Calculated properties

Calculations on the (110) surface of Sr3CaZn2 (space group P4/mmm) (10.9 Å film) with HSE12s yield a work function Φ of 2.73 eV.
With DFT (r2SCAN), we obtain for a Mn<sub>i</sub><sup>0</sup> center in tetragonal LaMn<sub>4</sub>Al<sub>8</sub> (space group I4/mmm, #139) (26-atom cell) (remark: not the ground state) a N(E) within ~0.4 eV of E<sub>F</sub> of 0.533 states/eV per atom, a DOS spin polarization near E<sub>F</sub> of -38.96 %, a net spin magnetization integrated over the cell of 24.62 μ_B and a largest local magnetic moment (spin contribution) of 3.190 μ_B.
With DFT (r2SCAN), we obtain for a Ge<sub>Nb</sub><sup>0</sup> center in CrSi2-type NbGe<sub>2</sub> (27-atom cell) a mean outward NN displacement Δr around the defect of 0.057 Å and a maximum atomic displacement in the host lattice of 0.257 Å.
With DFT (r2SCAN), we obtain for MgPb7Se8 (space group C2/m) a V/N of 28.4 Å³ per atom.
With MACE-MPA-0 (machine-learned potential), we obtain for the (0 0 1) surface plane of tetragonal Li<sub>4</sub>IrO<sub>5</sub> (space group I4/m, #87) (7.8 Å film) a surface energy σ of 0.56 J/m2.
With rev-vdW-DF2, we obtain for HfTi2Te6 (space group P-31c) a V/N of 27.6 Å³ per atom.
With DFT (LDA), we obtain for a neutral In vacancy in AgInGeSe4 (space group I-4) (35-atom cell) a net spin magnetization integrated over the cell of 0.999 μ_B and a largest local magnetic moment (spin contribution) of 0.237 μ_B.
With hybrid DFT (HSE06), we obtain for a Mg<sub>Li</sub> center in triclinic Li<sub>2</sub>Sn<sub>2</sub>Se<sub>3</sub> (space group P-1, #2) (1 in 10) (remark: doubtful: it includes the strain energy of another functional's geometry) a substitution energy of 0.74 eV.
Calculations on the (0 0 1) surface plane of monoclinic In<sub>3</sub>Se<sub>2</sub>S<sub>2</sub> (space group C2/m, #12) (13.3 Å film) with hybrid DFT (HSE06) (remark: doubtful: it includes the strain energy of another functional's geometry) yield a surface energy σ of 0.19 J/m2.
With DFT (r2SCAN), we obtain for hexagonal Hf<sub>3</sub>O (space group P6<sub>3</sub>22, #182) a N(E) within ~0.4 eV of E<sub>F</sub> of 0.504 states/eV per atom.
Calculations on Sb substituting for Te (3-fold site) in BaYAgTe3 (space group Cmcm) (1 in 18) with PET-MAD-S 1.6 (machine-learned potential) yield a substitution energy of 1.74 eV.
With HSE03, we obtain for triclinic Fe<sub>9</sub>Al<sub>7</sub>In<sub>5</sub> (space group P1, #1) a N(E) within ~0.4 eV of E<sub>F</sub> of 0.271 states/eV per atom, a DOS spin polarization near E<sub>F</sub> of -24.18 % and a largest local magnetic moment (spin contribution) of 2.812 μ_B.
With DFT (r2SCAN), we obtain for a V<sub>C</sub><sup>0</sup> center (site 2 of 2) in monoclinic Y<sub>6</sub>C<sub>3</sub>Se<sub>2</sub> (space group C2/m, #12) (33-atom cell, from the pure elements) an E<sub>f</sub> of 1.66 eV.
With rSCAN, we obtain for a Br<sub>Cl</sub> center in tetragonal TlCdF<sub>2</sub>Cl (space group P4mm, #99) (25% Br) a calculated maximum bandgap in the neighbourhood of the Fermi energy of 2.681 eV and a calculated energy separation between the highest filled and lowest empty states of 2.681 eV.
With DFT (r2SCAN), we obtain for a neutral Cu vacancy (site 5 of 6) in Ag5Cu6Al (space group Cm) (36-atom cell, from the pure elements) an E<sub>f</sub> of 0.76 eV.
Calculations on the (11-20) surface plane of hexagonal Co<sub>2</sub>PdNi (space group P-6m2, #187) (3.8 Å film) with DFT (r2SCAN) yield a work function Φ of 4.55 eV.
With DFT (PBEsol), we obtain for a Li<sub>Ta</sub> center in 211 MAX phase Ta<sub>2</sub>AlC (1 in 16) a N(E) within ~0.4 eV of E<sub>F</sub> of 0.303 states/eV per atom.
With EAM (force field), we obtain for tetragonal Ta<sub>5</sub>Mo<sub>2</sub> (space group I4/mmm, #139) a C<sub>44</sub> of 92.15 GPa, a VRH Poisson's ratio of 0.334, a longitudinal wave speed c<sub>L</sub> in a polycrystal of 4.513 km/s, a transverse acoustic velocity v<sub>T</sub> in polycrystalline form of 2.251 km/s and a θ<sub>D</sub> from the mean sound velocity of 291.0 K.
With DFT (PBEsol), we obtain for the (0 0 1) surface plane of tetragonal Fr<sub>2</sub>HgF<sub>2</sub>Cl<sub>2</sub> (space group I4/mmm, #139) (8.0 Å film) an electron affinity (EA) of 2.92 eV.
With WC, we obtain for tetragonal Sc<sub>2</sub>MoO<sub>6</sub> (space group P4<sub>2</sub>/mnm, #136) a CBM effective mass of 2.06 m0.
Calculations on a neutral F interstitial in MnPbTeO6 (space group P312) (27-atom cell) with PBEsol+DMFT (remark: not the ground state) yield a largest screened d-shell local moment in the paramagnetic phase of 2.937 μ_B and a largest instantaneous d-electron local moment of 3.152 μ_B.
Calculations on cubic CaAg (space group Pm-3m, #221) with HISS yield a N(E) within ~0.4 eV of E<sub>F</sub> of 0.552 states/eV per atom.
Calculations on a (100) film of AuAg<sub>4</sub>In (about 13 Å thick (on the ordered crystal's own axes), with Pd for the outermost Ag) with hybrid DFT (HSE06) yield a calculated energy band gap of 0.00 eV.
With DFT (PBEsol), we obtain for monoclinic InAu<sub>2</sub>SnBi (space group C2/m, #12) a V/N of 24.6 Å³ per atom.
Calculations on trigonal SrCa<sub>2</sub>N<sub>2</sub> (space group P-3m1, #164) with DFT (PBEsol) (remark: without LO-TO splitting) yield a highest-frequency Γ mode without LO–TO splitting of 396 cm-1.
With DFT (PBEsol), we obtain for monoclinic RbCo<sub>3</sub>O<sub>6</sub> (space group C2/m, #12) an incompressibility of 73 GPa.
Calculations on the (1 0 0) surface plane of monoclinic Rb<sub>5</sub>H<sub>3</sub>Cl<sub>2</sub> (space group C2/m, #12) (6.2 Å film) with optB88-vdW yield a calculated energy band gap of 2.69 eV.
Calculations on an In<sub>Co</sub> center in defect chalcopyrite CoGa<sub>2</sub>S<sub>4</sub> (12.5% In) with PBEsol+SOC yield a net spin magnetization integrated over the cell of 19.99 μ_B, a largest local magnetic moment (spin contribution) of 2.166 μ_B and a maximum absolute m<sub>orb</sub> over all atomic sites of 0.177 μ_B.
With DFT (r2SCAN), we obtain for a Cl<sub>Se</sub> center (4-fold site) in tetragonal Rh<sub>4</sub>InSe<sub>8</sub> (space group I-4m2, #119) (1 in 16) an a-axis length of 7.511 Å, a length of lattice vector c of 10.63 Å, a ⟨d⟩ from the doped site to its 4 NNs of 2.648 Å and a lattice volume change on a per-atom basis of 0.678 %.
With rVV10, we obtain for a S<sub>Sn</sub><sup>0</sup> center (next to 4 S and 2 Se) in monoclinic ordered SnS<sub>0.75</sub>SeTe<sub>0.25</sub> (space group Pm, #6) (24-atom cell) a N(E) within ~0.4 eV of E<sub>F</sub> of 0.222 states/eV per atom.
With rev-vdW-DF2, we obtain for triclinic In<sub>7</sub>Al<sub>28</sub>As<sub>12</sub>S<sub>2</sub>Sb<sub>21</sub> (space group P1, #1) (middle pair) (remark: doubtful: it includes the strain energy of another functional's geometry) a pair interaction energy (negative = attractive) of 0.192 eV.
With hybrid DFT (HSE06), we obtain for a Br<sub>S</sub> center (site 1 of 6) in monoclinic ordered ZnS<sub>0.75</sub>Se<sub>0.25</sub> (space group Cm, #8) (1 in 12) a calculated maximum bandgap in the neighbourhood of the Fermi energy of 2.557 eV and a calculated energy separation between the highest filled and lowest empty states of 0.000 eV.